Simulation summary

orthorhombic NaAlF$_{4}$(010)/tetragonal WO$_{3}$(001) heterojunction by r²SCAN+rVV10 with HSE06 band edges -> valence band step from WO$_{3}$ to NaAlF$_{4}$ -0.730 eV, conduction band step from WO$_{3}$ to NaAlF$_{4}$ 6.90 eV
Fm-3m SrF2(111) on Pnma LaAsTe(100) by r²SCAN+rVV10 with HSE06 band edges -> valence band step from LaAsTe to SrF$_{2}$ -7.15 eV, conduction band step from LaAsTe to SrF$_{2}$ 1.46 eV